First-principles data

Within DFT-r2SCAN, hexagonal Sr$_{3}$BSbO$_{3}$ in P6$_{3}$/mmc, no. 194 is found to have a lowest zone-center optical phonon frequency (negative if imaginary) of 60.38 cm⁻¹, an average κ$_{L}$ at room temperature of 2.994 W m-1 K-1, a phonon thermal conductivity κ$_{ph}$ in the plane normal to c at room temperature of 3.010 W m-1 K-1, a lattice thermal conductivity in the c direction at room temperature of 2.961 W m-1 K-1 and an average κ$_{L}$ at room temperature (isotopically pure) of 3.037 W m-1 K-1.

TiSnS3Se in Pm (at 8 GPa) was studied in r²SCAN+D3(BJ), where its lowest zone-center optical phonon frequency (negative if imaginary) equals 65.04 cm⁻¹.

tetragonal Sn$_{2}$ZnZr in P4/mmm, no. 123 (in the unit cell of ZrZnAl$_{2}$) was studied in DFT-PBEsol, where its lowest zone-center optical phonon frequency (negative if imaginary) equals 129.5 cm⁻¹.

trigonal ScLi$_{2}$RbAs$_{2}$ in P$\bar{3}$m1, no. 164 was studied in SG4, where its lowest zone-center optical phonon frequency (negative if imaginary) equals 59.47 cm⁻¹.

Within DFT-PBEsol, trigonal Ti$_{4}$CAs$_{2}$N in P$\bar{3}$m1, no. 164 is found to have a lowest zone-center optical phonon frequency (negative if imaginary) of 125.9 cm⁻¹, a ρ$_{ab}$ (phonon-limited, 300 K) of 40.63 μΩ·cm, a ρ$_{c}$ (phonon-limited, 300 K) of 36.74 μΩ·cm, an EPC constant λ of 0.468 and a mean free path of electrons at room temperature of 4.541 nm.

orthorhombic Fe$_{4}$Eu$_{2}$AsP$_{3}$ in Amm2, no. 38 (in the unit cell of Eu$_{2}$Pd$_{4}$AsP$_{3}$) was studied in PET-OMat-S (machine-learned potential), where its lowest zone-center optical phonon frequency (negative if imaginary) equals 72.36 cm⁻¹.

Within DFT-r2SCAN, monoclinic GaAlTe$_{3}$ in Cc, no. 9 ((100) in-plane biaxial strain of +2%, no out-of-plane cell relaxation) is found to have a lowest zone-center optical phonon frequency (negative if imaginary) of 36.39 cm⁻¹.

Within DFT-r2SCAN, cubic CoFeVSi in F$\bar{4}$3m, no. 216 (in the unit cell of VFeCoGa) is found to have a lowest zone-center optical phonon frequency (negative if imaginary) of 214.5 cm⁻¹.

Within DFT-r2SCAN, tetragonal AlIn$_{2}$P$_{2}$As in I$\bar{4}$m2, no. 119 (at p = 1 GPa) is found to have a lowest zone-center optical phonon frequency (negative if imaginary) of 58.54 cm⁻¹, an average κ$_{L}$ at room temperature of 22.85 W m-1 K-1, a phonon thermal conductivity κ$_{ph}$ in the plane normal to c at room temperature of 26.36 W m-1 K-1 and an average κ$_{L}$ at room temperature (isotopically pure) of 22.89 W m-1 K-1.

Within DFT-r2SCAN, vanadium aluminium carbide MAX phase ((11$\bar{2}$0) in-plane biaxial strain of -0.5%) is found to have a lowest zone-center optical phonon frequency (negative if imaginary) of 113.4 cm⁻¹.

Within PET-MAD-S 1.6 (machine-learned potential), tetragonal TiZr$_{2}$Zn in P4/mmm, no. 123 is found to have a lowest zone-center optical phonon frequency (negative if imaginary) of 123.5 cm⁻¹.

Hg4SSeTe2 in I-42m was studied in DFT-r2SCAN, where its lowest zone-center optical phonon frequency (negative if imaginary) equals 12.79 cm⁻¹.

Within DFT-r2SCAN, orthorhombic Ti$_{2}$PbSrO$_{6}$ in Pmm2, no. 25 is found to have a lowest zone-center optical phonon frequency (negative if imaginary) of 68.41 cm⁻¹, an average κ$_{L}$ at room temperature of 3.702 W m-1 K-1 and an average κ$_{L}$ at room temperature (isotopically pure) of 3.709 W m-1 K-1.

Within DFT-PBEsol, monoclinic AlGa$_{2}$N$_{2}$As in Cm, no. 8 (in the unit cell of Ga$_{2}$AlN$_{2}$P) is found to have a lowest zone-center optical phonon frequency (negative if imaginary) of 91.42 cm⁻¹.

Within PET-MAD-S 1.6 (machine-learned potential), rhombohedral cadmium(II) selenide (CdSe) in R3m, no. 160 (-1% uniaxial strain parallel to [1$\bar{1}$00]) is found to have a lowest zone-center optical phonon frequency (negative if imaginary) of 24.29 cm⁻¹.

tetragonal Ga$_{2}$PBi in I$\bar{4}$2d, no. 122 was studied in DFT-r2SCAN, where its lowest zone-center optical phonon frequency (negative if imaginary) equals 54.27 cm⁻¹.

K3Cu3P2 in R-3m (at 2 GPa) was studied in DFT-HSE06, where its lowest zone-center optical phonon frequency (negative if imaginary) equals 90.56 cm⁻¹.

Sn3S3Se2Te in R3 was studied in PET-OMAD-S+D3(BJ) (machine-learned potential) (remark: doubtful: it relaxed to a cell whose proportions differ from the given one's by over 8%), where its lowest zone-center optical phonon frequency (negative if imaginary) equals 61.63 cm⁻¹.

cubic PbZrBa$_{2}$O$_{6}$ in Fm$\bar{3}$m, no. 225 (-0.5% uniaxial strain parallel to [111]) was studied in DFT-PBEsol, where its lowest zone-center optical phonon frequency (negative if imaginary) equals -105.7 cm⁻¹, its average ε$_{∞}$ equals 5.208, its directionally averaged long-wavelength refractive index equals 2.282 and its birefringence Δn (n$_{e}$ − n$_{o}$) equals -0.005.

Within SOGGA, rhombohedral Al$_{2}$YSc$_{2}$N$_{5}$ in R3m, no. 160 is found to have a lowest zone-center optical phonon frequency (negative if imaginary) of 114.0 cm⁻¹.

Sc2InAlN4 in P4mm was studied in PET-OMAD-S+D3(BJ) (machine-learned potential), where its lowest zone-center optical phonon frequency (negative if imaginary) equals -43.84 cm⁻¹.

Within DFT-PBEsol, the lanthanum scandium nitride LaScN2 in #156 is found to have a lowest zone-center optical phonon frequency (negative if imaginary) of -154.2 cm⁻¹.

AuPt2Zn in I-4m2 (-1% biaxial strain in the (001) plane) was studied in MACE-MPA-0 (machine-learned potential), where its lowest zone-center optical phonon frequency (negative if imaginary) equals 69.08 cm⁻¹.

orthorhombic WNbAsP in Imm2, no. 44 was studied in PET-OMat-S (machine-learned potential), where its lowest zone-center optical phonon frequency (negative if imaginary) equals 143.0 cm⁻¹.

Within PET-MAD-S 1.6 (machine-learned potential), AlB2-type vanadium diboride (+1.5% [0001]/[1$\bar{1}$00] shear strain) is found to have a lowest zone-center optical phonon frequency (negative if imaginary) of 449.0 cm⁻¹.

BaNbNiAs2 in I-4m2 was studied in MACE-MPA-0 (machine-learned potential), where its lowest zone-center optical phonon frequency (negative if imaginary) equals 69.54 cm⁻¹.

tetragonal InRuSc$_{2}$ in P4/mmm, no. 123 (at p = 1.5 GPa) was studied in DFT-PBEsol, where its lowest zone-center optical phonon frequency (negative if imaginary) equals 112.2 cm⁻¹.

tetragonal Al$_{3}$Mn$_{4}$Si in P4/mmm, no. 123 ((001) in-plane biaxial strain of +1.5%) was studied in MACE-MPA-0 (machine-learned potential), where its lowest zone-center optical phonon frequency (negative if imaginary) equals 100.2 cm⁻¹.

Within PET-MAD-S 1.6 (machine-learned potential), rhombohedral AlZn$_{2}$Ba in R$\bar{3}$m, no. 166 is found to have a lowest zone-center optical phonon frequency (negative if imaginary) of 75.40 cm⁻¹.

tetragonal Pt$_{4}$Ta$_{3}$ in I4/mmm, no. 139 was studied in DFT-HSE06, where its lowest zone-center optical phonon frequency (negative if imaginary) equals 74.05 cm⁻¹.

monoclinic Hg$_{4}$CdSe$_{4}$Te in Cm, no. 8 was studied in MACE-MPA-0 (machine-learned potential), where its lowest zone-center optical phonon frequency (negative if imaginary) equals 22.50 cm⁻¹.

Within DFT-PBEsol, tetragonal InSr$_{2}$O$_{3}$Cl in P4/nmm, no. 129 (in the unit cell of Ba$_{2}$InO$_{3}$Cl) is found to have a lowest zone-center optical phonon frequency (negative if imaginary) of -89.29 cm⁻¹, an average ε$_{∞}$ of 3.790, a directionally averaged long-wavelength refractive index of 1.947 and a birefringence Δn (n$_{e}$ − n$_{o}$) of -0.057.